Calculated properties

F solute in Cu at 450 K / r2SCAN / grain boundary segregation free energy: -0.987 eV / E_seg,min: -1.227 eV / solute misfit volume: 0.606 Å3